First-principles data

Formula & System & Method & Remark & Mixing energy relative to isostructural SnSSe and GeSSe sheets [meV/atom] \\
\hline
Sn3GeS4Se4 & sheet & revPBE & doubtful: it includes the strain energy of another functional's geometry & 13.11 \\